{"compound": "In0.5625Al0.25Ga0.1875As/In0.375Ga0.625As0.8125Sb0.1875, strained to InP (001)", "method": "HSE06 + SOC", "CBO (In0.375Ga0.625As0.8125Sb0.1875 − In0.5625Al0.25Ga0.1875As) [eV]": -0.143, "VBO (In0.5625Al0.25Ga0.1875As − In0.375Ga0.625As0.8125Sb0.1875) [eV]": -0.333, "calculated energy gap of In0.5625Al0.25Ga0.1875As [eV]": 0.981, "calculated energy gap of In0.375Ga0.625As0.8125Sb0.1875 [eV]": 0.505}
{"compound": "Cd0.6875Zn0.3125Se/MgSe, strained to Zn0.375Cd0.625Se (001)", "method": "HSE06 + SOC", "CBO (MgSe − Cd0.6875Zn0.3125Se) [eV]": 1.07, "VBO (Cd0.6875Zn0.3125Se − MgSe) [eV]": 0.875, "calculated energy gap of Cd0.6875Zn0.3125Se [eV]": 1.57, "calculated energy gap of MgSe [eV]": 3.52}
{"compound": "AgNbO3/LaGaO3, strained to AgNbO3 (001)", "method": "a dielectric-dependent hybrid + SOC", "remark": "this method failed a lab check: barrier for electrons", "CBO (LaGaO3 − AgNbO3) [eV]": 2.56}
{"compound": "In0.375Al0.5Ga0.125N/AlN, strained to GaN (0001)", "method": "HSE06 + SOC", "CBO (AlN − In0.375Al0.5Ga0.125N) [eV]": 1.90}
{"compound": "Cd0.4375Zn0.5625Se/Zn0.6875Cd0.1875Mg0.125Se, strained to Zn0.625Cd0.375Se (001)", "method": "HSE06 + SOC", "CBO (Zn0.6875Cd0.1875Mg0.125Se − Cd0.4375Zn0.5625Se) [eV]": 0.243, "VBO (Cd0.4375Zn0.5625Se − Zn0.6875Cd0.1875Mg0.125Se) [eV]": 0.0966, "calculated energy gap of Cd0.4375Zn0.5625Se [eV]": 1.80, "calculated energy gap of Zn0.6875Cd0.1875Mg0.125Se [eV]": 2.14}
{"compound": "InAs/In0.1875Al0.8125As0.5625Sb0.4375, strained to InP (001)", "method": "HSE06 + SOC", "CBO (In0.1875Al0.8125As0.5625Sb0.4375 − InAs) [eV]": 1.14, "VBO (InAs − In0.1875Al0.8125As0.5625Sb0.4375) [eV]": 0.0931, "calculated energy gap of InAs [eV]": 0.319, "calculated energy gap of In0.1875Al0.8125As0.5625Sb0.4375 [eV]": 1.55}
{"compound": "In0.5625Al0.4375As/In0.125Ga0.875As0.125Sb0.875 on InP(001)", "method": "HSE06 + SOC", "CBO (In0.125Ga0.875As0.125Sb0.875 − In0.5625Al0.4375As) [eV]": 0.285, "VBO (In0.5625Al0.4375As − In0.125Ga0.875As0.125Sb0.875) [eV]": -1.06, "calculated energy gap of In0.5625Al0.4375As [eV]": 1.29, "calculated energy gap of In0.125Ga0.875As0.125Sb0.875 [eV]": 0.517}
{"compound": "Ga0.5In0.5As/In0.25Al0.3125Ga0.4375As0.6875P0.3125, strained to In0.375Ga0.625As (001)", "method": "HSE06 + SOC", "CBO (In0.25Al0.3125Ga0.4375As0.6875P0.3125 − Ga0.5In0.5As) [eV]": 0.537, "VBO (Ga0.5In0.5As − In0.25Al0.3125Ga0.4375As0.6875P0.3125) [eV]": 0.244, "calculated energy gap of Ga0.5In0.5As [eV]": 0.708, "calculated energy gap of In0.25Al0.3125Ga0.4375As0.6875P0.3125 [eV]": 1.49}
{"compound": "β-Al0.25Ga1.75O3/β-AlIn0.5Ga0.5O3 on β-Ga2O3(010)", "method": "a dielectric-dependent hybrid + SOC", "CBO (β-AlIn0.5Ga0.5O3 − β-Al0.25Ga1.75O3) [eV]": -0.192, "calculated energy gap of β-Al0.25Ga1.75O3 [eV]": 5.24, "calculated energy gap of β-AlIn0.5Ga0.5O3 [eV]": 5.14}
{"compound": "In0.4375Ga0.5625As/In0.75Ga0.25As0.25P0.75 on In0.375Al0.625As(001)", "method": "HSE06 + SOC", "CBO (In0.75Ga0.25As0.25P0.75 − In0.4375Ga0.5625As) [eV]": 0.216, "VBO (In0.4375Ga0.5625As − In0.75Ga0.25As0.25P0.75) [eV]": 0.315, "calculated energy gap of In0.4375Ga0.5625As [eV]": 0.719, "calculated energy gap of In0.75Ga0.25As0.25P0.75 [eV]": 1.25}
{"compound": "In0.75Ga0.25As0.6875P0.3125/Al0.625In0.375As, strained to InP (001)", "method": "HSE06 + SOC", "CBO (Al0.625In0.375As − In0.75Ga0.25As0.6875P0.3125) [eV]": 0.668, "VBO (In0.75Ga0.25As0.6875P0.3125 − Al0.625In0.375As) [eV]": 0.186, "calculated energy gap of In0.75Ga0.25As0.6875P0.3125 [eV]": 0.756, "calculated energy gap of Al0.625In0.375As [eV]": 1.61}
{"compound": "GaSb0.9375As0.0625/AlAs, strained to Al0.4375Ga0.5625As0.5625Sb0.4375 (110)", "method": "HSE06 + SOC", "CBO (AlAs − GaSb0.9375As0.0625) [eV]": 0.0760, "VBO (GaSb0.9375As0.0625 − AlAs) [eV]": 1.36, "calculated energy gap of GaSb0.9375As0.0625 [eV]": 0.388, "calculated energy gap of AlAs [eV]": 1.82}